Computed values

We ran r²SCAN on Mo at the Σ3(112)[1-10] symmetric tilt GB in fcc Rh (1.41 solute atoms per nm²) (remark: this method missed its lab check; the solute's site lies off the boundary plane) and found that its ΔE_seg of the lowest-energy segregation site vs. the most stable bulk Rh site (negative = favourable) is 0.06 eV.